α-cristobalite SiO2(101) slab with 4.9 surface NH2 sites per nm², reaction N-H* + SiH3(NiPr2) → N-SiH3* + HNiPr2 (first ligand exchange), 1.63 nm² cell | transition-state theory on r2SCAN+rVV10 (remark: this method missed its lab check on barriers; the surface is metastable, as it has a lower form) | base-10 logarithm of the forward reaction rate constant (s⁻¹) from the adsorbed complex at 100 °C -4.4 | base-10 logarithm of the forward reaction rate constant (s⁻¹) from the adsorbed complex at 200 °C -1.0 | base-10 logarithm of the forward reaction rate constant (s⁻¹) from the adsorbed complex at 300 °C 1.2 | base-10 logarithm of the forward reaction rate constant (s⁻¹) from the adsorbed complex at 400 °C 2.8
hydroxyl-terminated α-Al2O3(0001), 15.3 bridging OH per nm², reaction O-H* + SiH3(NiPr2) → O-SiH3* + HNiPr2 (first ligand exchange), 1.37 nm² cell | transition-state theory on HSE06-D3(BJ)//r2SCAN+rVV10 (remark: r2SCAN+rVV10 missed its lab check on barriers) | log10 of the surface reaction rate constant in s⁻¹, starting from the adsorbed state, at 100 °C 0.3 | log10 of the surface reaction rate constant in s⁻¹, starting from the adsorbed state, at 200 °C 2.7 | log10 of the surface reaction rate constant in s⁻¹, starting from the adsorbed state, at 300 °C 4.4 | log10 of the surface reaction rate constant in s⁻¹, starting from the adsorbed state, at 400 °C 5.5
β-Si3N4(0001) with 6.0 NH2 and 6.0 NH per nm², etch step (*N)2(*NH)GeF + HF(g) + H2O(g) → (*N)2GeF2···*NH2 + H2O(g) (HF adding across the Ge-N back bond (to *NH), with H2O as the proton's relay; Ge in place of the reacting Si atom), 1.50 nm² cell | transition-state theory on HSE06-D3(BJ)//r2SCAN+rVV10 (remark: r2SCAN+rVV10 missed its lab check on barriers) | log10 k (k in s⁻¹, reaction from the adsorbed state, 25 °C) -6.7 | log10 k (k in s⁻¹, reaction from the adsorbed state, 250 °C) 1.3 | log10 k (k in s⁻¹, reaction from the adsorbed state, 600 °C) 5.5
H/Si(001)-(2×1), H-covered everywhere but the reaction site, reaction SiCl4(g) → SiCl3* + Cl* (dissociative adsorption) at the two atoms of one dimer (bare Si and bare Si), 2.36 nm² cell | transition-state theory on HSE06-D3(BJ)//r2SCAN+rVV10 (remark: r2SCAN+rVV10 missed its lab check on barriers) | log10 of the surface reaction rate constant in s⁻¹, starting from the adsorbed state, at 800 °C 10.7 | log10 of the surface reaction rate constant in s⁻¹, starting from the adsorbed state, at 1000 °C 10.9
otherwise clean Si(001)-2×1, with its top three layers of Ge, reaction H* + H* → H2(g) (recombinative desorption) at the two atoms of one dimer (Ge-H and Ge-H), 2.36 nm² cell | transition-state theory on RPBE//r2SCAN+rVV10 (remark: r2SCAN+rVV10 missed its lab check on barriers; a higher saddle may lie on the way; other bonds change too; the surface rearranged as it relaxed) | common logarithm of the reaction rate constant over the barrier (s⁻¹) at T = 400 °C 1.2 | common logarithm of the reaction rate constant over the barrier (s⁻¹) at T = 600 °C 4.1 | common logarithm of the reaction rate constant over the barrier (s⁻¹) at T = 800 °C 5.9 | common logarithm of the reaction rate constant over the barrier (s⁻¹) at T = 1000 °C 7.1
clean GaAs (110), reaction Sn (adatom) + Ga (top layer) → Sn (top layer) + Ga (adatom) (an adatom's exchange into the top layer), 1.35 nm² cell | transition-state theory on rev-vdW-DF2//r2SCAN+rVV10 (remark: not checked against measurements) | common logarithm of the reaction rate constant over the barrier (s⁻¹) at T = 400 °C 5.6 | common logarithm of the reaction rate constant over the barrier (s⁻¹) at T = 550 °C 7.0 | common logarithm of the reaction rate constant over the barrier (s⁻¹) at T = 700 °C 7.9
H/Ge(001)-(2×1), H-covered everywhere but the reaction site, reaction SiH3* + H* → SiH2* + H2(g) (elimination from an adsorbed fragment; the group's H leaves with the other site's H) at neighbouring atoms of two dimers in one row (Ge-SiH3 and Ge-H), 2.56 nm² cell | transition-state theory on RPBE//r2SCAN+rVV10 (remark: not checked against measurements; may be too high, as the path was followed without spin) | common logarithm of the reaction rate constant over the barrier (s⁻¹) at T = 300 °C -5.9 | common logarithm of the reaction rate constant over the barrier (s⁻¹) at T = 400 °C -3.0 | common logarithm of the reaction rate constant over the barrier (s⁻¹) at T = 500 °C -0.9
β-Ga2O3(010), hydroxylated, terminal OH 5.8 nm⁻², bridging OH 5.8 nm⁻², reaction O-H* + (O)2GaMe* → (O)3Ga* + CH4 (later ligand exchange; following O-H* + GaMe3 → O-GaMe2* + CH4 and then O-H* + O-GaMe2* → (O)2GaMe* + CH4; the grafted Ga is bonded to two O and two OH of the surface), 1.37 nm² cell | transition-state theory on ωB97M-V//r2SCAN+rVV10 (remark: r2SCAN+rVV10 missed its lab check on barriers) | common logarithm of the reaction rate constant over the barrier (s⁻¹) at T = 100 °C -9.3 | common logarithm of the reaction rate constant over the barrier (s⁻¹) at T = 200 °C -4.7 | common logarithm of the reaction rate constant over the barrier (s⁻¹) at T = 300 °C -1.7 | common logarithm of the reaction rate constant over the barrier (s⁻¹) at T = 400 °C 0.5
Si2N2O (amorphous, surface groups per nm²: 1.7 NH2, 3.4 OH, 3.4 NH), etch step (*NH)2(*O)SiF + HF(g) + H2O(g) → (*NH)2SiF2 + *OH + H2O(g) (HF breaking the Si-O back bond, with H2O as the proton's relay), at the Si that starts bonded to F at 1.59, O at 1.64, N at 1.69 and N at 1.71 Å, whose 1.64 Å bond breaks, 1.18 nm² cell | transition-state theory on r2SCAN+rVV10 (remark: this method missed its lab check on barriers; a lower path may exist; its edge-sharing tetrahedra may be unusually reactive; one patch of a glass that a learned potential made; one site of one small amorphous model; the surface is metastable, as it has a lower form) | log10 k (k in s⁻¹, reaction from the adsorbed state, 25 °C) -19.9 | log10 k (k in s⁻¹, reaction from the adsorbed state, 250 °C) -6.4 | log10 k (k in s⁻¹, reaction from the adsorbed state, 600 °C) 0.7